Calculated properties

Q: What does B2GP-PLYP-D3(BJ)//ωB97X-D3(BJ) give for the gas-phase dissociative ionization e⁻ + SiMe2(NCO) → SiMe2 + NCO⁺ + 2 e⁻ (remark: not checked against measurements)?
A: The 0 K thermochemical limit for the reaction is 15.97 eV.

Task: estimate the ωB97M-V//ωB97X-D3(BJ) result for the In(NCO)⁻ + NCO channel of dissociative attachment to In(NCO)2 in the gas phase (remark: not checked against measurements).
Answer: 0 K thermochemical limit for the reaction 1.08 eV

Q: What does PBE0-D3(BJ)//ωB97X-D3(BJ) give for dissociative electron attachment to gas-phase PFBr yielding Br⁻ and PF (remark: not checked against measurements)?
A: The 0 K thermochemical limit for the reaction is -0.32 eV.

Q: What does ωB97M-V//ωB97X-D3(BJ) give for H⁻ formation from gaseous Rh(O)H2 by electron-induced ion-pair dissociation, leaving Rh(O)H⁺ (remark: not checked against measurements)?
A: The 0 K thermochemical limit for the reaction is 10.81 eV.

Q: What does PBE0-D3(BJ)//ωB97X-D3(BJ) give for F⁻ formation from gaseous TiF2 by electron-induced ion-pair dissociation, leaving TiF⁺ (remark: not checked against measurements)?
A: The 0 K thermochemical limit for the reaction is 10.04 eV.

Task: estimate the B2GP-PLYP-D3(BJ)//ωB97X-D3(BJ) result for O-atom loss on electron ionization of gaseous NO3 (products: NO2⁺ + O + 2 e⁻) (parent molecule: the neutral radical of the nitrato ligand) (remark: not checked against measurements).
Answer: 0 K thermochemical limit for the reaction 11.40 eV

Task: estimate the ωB97M-V//ωB97X-D3(BJ) result for the gas-phase dissociative electron attachment e⁻ + SnH2(iPr) → SnH(iPr) + H⁻ (remark: not checked against measurements).
Answer: 0 K thermochemical limit for the reaction 1.28 eV

Task: estimate the PBE0-D3(BJ)//ωB97X-D3(BJ) result for the gas-phase dissociative electron attachment e⁻ + styrene → C8H7 (SMILES [CH]=Cc1ccccc1) + H⁻ (remark: not checked against measurements).
Answer: 0 K thermochemical limit for the reaction 4.00 eV

Task: estimate the PBE0-D3(BJ)//ωB97X-D3(BJ) result for fragmentation of a free BBr molecule into the B⁻ anion and atomic bromine upon electron capture (remark: not checked against measurements).
Answer: 0 K thermochemical limit for the reaction 3.95 eV

Q: What does r2SCAN-D4//ωB97X-D3(BJ) give for the gas-phase dissociative electron attachment e⁻ + SiCl2I2 → SiCl2I⁻ + I (remark: not checked against measurements)?
A: The 0 K thermochemical limit for the reaction is 0.01 eV.

Q: What does B2GP-PLYP-D3(BJ)//ωB97X-D3(BJ) give for the Ge(NH2)3⁻ + NH2 channel of dissociative attachment to Ge(NH2)4 in the gas phase (remark: not checked against measurements)?
A: The 0 K thermochemical limit for the reaction is 2.30 eV.

Q: What does CCSD(T)//ωB97X-D3(BJ) give for the gas-phase dissociative ionization e⁻ + ZnCl2 → ZnCl + Cl⁺ + 2 e⁻ (remark: not checked against measurements)?
A: The 0 K thermochemical limit for the reaction is 17.38 eV.

Task: estimate the r2SCAN-D4//ωB97X-D3(BJ) result for the gas-phase dissociative electron attachment e⁻ + WCpH → WCp⁻ + H (remark: not checked against measurements; a ground state's spin is unsure).
Answer: 0 K thermochemical limit for the reaction 2.69 eV

Q: What does ωB97M-V//ωB97X-D3(BJ) give for the gas-phase dissociative ionization e⁻ + SiMe(NH2) → Si(NH2) + CH3⁺ + 2 e⁻ (remark: not checked against measurements)?
A: The 0 K thermochemical limit for the reaction is 12.91 eV.

Q: What does CCSD(T)//ωB97X-D3(BJ) give for the gas-phase dissociative electron attachment e⁻ + pyrimidine → C4H3N2⁻ (SMILES [c]1cncnc1) + H (remark: not checked against measurements)?
A: The 0 K thermochemical limit for the reaction is 3.02 eV.

Task: estimate the ωB97M-V//ωB97X-D3(BJ) result for the gas-phase ion-pair formation e⁻ + Sc(OMe)3 → Sc(OMe)2⁺ + OCH3⁻ + e⁻ (remark: not checked against measurements).
Answer: 0 K thermochemical limit for the reaction 9.05 eV

Q: What does B2GP-PLYP-D3(BJ)//ωB97X-D3(BJ) give for the gas-phase dissociative ionization e⁻ + AsOI2 → AsI2⁺ + O + 2 e⁻ (remark: not checked against measurements)?
A: The 0 K thermochemical limit for the reaction is 11.32 eV.

Q: What does ωB97M-V//ωB97X-D3(BJ) give for the gas-phase dissociative ionization e⁻ + CuCl(py) → CuCl⁺ + pyridine + 2 e⁻ (py: pyridine) (remark: not checked against measurements)?
A: The 0 K thermochemical limit for the reaction is 11.89 eV.

Task: estimate the r2SCAN-D4//ωB97X-D3(BJ) result for the gas-phase dissociative electron attachment e⁻ + MoCl4Br → MoCl3Br + Cl⁻ (remark: not checked against measurements).
Answer: 0 K thermochemical limit for the reaction -1.49 eV

Q: What does ωB97M-V//ωB97X-D3(BJ) give for the gas-phase dissociative ionization e⁻ + Si(vinyl)Cl2 → Si(vinyl)Cl + Cl⁺ + 2 e⁻ (remark: not checked against measurements)?
A: The 0 K thermochemical limit for the reaction is 16.11 eV.

Task: estimate the B2GP-PLYP-D3(BJ)//ωB97X-D3(BJ) result for the gas-phase dissociative electron attachment e⁻ + ZnMe(OMe) → ZnMe⁻ + OCH3 (remark: not checked against measurements).
Answer: 0 K thermochemical limit for the reaction 2.97 eV

Task: estimate the r2SCAN-D4//ωB97X-D3(BJ) result for the gas-phase ion-pair formation e⁻ + Ta(O)Me → TaMe⁺ + O⁻ + e⁻ (remark: not checked against measurements).
Answer: 0 K thermochemical limit for the reaction 13.48 eV

Task: estimate the B2GP-PLYP-D3(BJ)//ωB97X-D3(BJ) result for gas-phase NH2⁺ formation via e⁻ + SiCl2(NH2)2 → SiCl2(NH2) + NH2⁺ + 2e⁻ (remark: not checked against measurements).
Answer: 0 K thermochemical limit for the reaction 15.78 eV

Task: estimate the r2SCAN-D4//ωB97X-D3(BJ) result for the electron-induced loss of a singly charged iodine cation from gas-phase PbI4 leaving neutral PbI3 and 2 free electrons (remark: not checked against measurements).
Answer: 0 K thermochemical limit for the reaction 11.82 eV

Q: What does r2SCAN-D4//ωB97X-D3(BJ) give for Cl⁻ formation from gaseous TiCl4(OH2) by electron-induced ion-pair dissociation, leaving TiCl3(OH2)⁺ (remark: not checked against measurements)?
A: The 0 K thermochemical limit for the reaction is 7.30 eV.

Task: estimate the B2GP-PLYP-D3(BJ)//ωB97X-D3(BJ) result for the gas-phase ion-pair formation e⁻ + BMe2(O2CH) → BMe(O2CH)⁺ + CH3⁻ + e⁻ (remark: not checked against measurements).
Answer: 0 K thermochemical limit for the reaction 10.55 eV

Task: estimate the PBE0-D3(BJ)//ωB97X-D3(BJ) result for the gas-phase dissociative electron attachment e⁻ + SnMe2(OMe) → SnMe2⁻ + OCH3 (remark: not checked against measurements).
Answer: 0 K thermochemical limit for the reaction 1.38 eV

Q: What does r2SCAN-D4//ωB97X-D3(BJ) give for the gas-phase dissociative ionization e⁻ + GeMe3 → GeMe2 + CH3⁺ + 2 e⁻ (remark: not checked against measurements; a structure keeps a stray imaginary mode)?
A: The 0 K thermochemical limit for the reaction is 12.21 eV.

Q: What does r2SCAN-D4//ωB97X-D3(BJ) give for the gas-phase dissociative electron attachment e⁻ + Be(OH)2 → Be(OH)⁻ + OH (remark: not checked against measurements)?
A: The 0 K thermochemical limit for the reaction is 5.02 eV.

Q: What does PBE0-D3(BJ)//ωB97X-D3(BJ) give for F⁻ formation from gaseous SbOF2 by electron-induced ion-pair dissociation, leaving SbOF⁺ (remark: not checked against measurements)?
A: The 0 K thermochemical limit for the reaction is 10.05 eV.

Q: What does r2SCAN-D4//ωB97X-D3(BJ) give for the gas-phase dissociative electron attachment e⁻ + Se(OMe)2 → Se(OMe) + OCH3⁻ (remark: not checked against measurements)?
A: The 0 K thermochemical limit for the reaction is 0.85 eV.

Task: estimate the PBE0-D3(BJ)//ωB97X-D3(BJ) result for the gas-phase dissociative ionization e⁻ + RhCl2 → RhCl + Cl⁺ + 2 e⁻ (remark: not checked against measurements).
Answer: 0 K thermochemical limit for the reaction 16.20 eV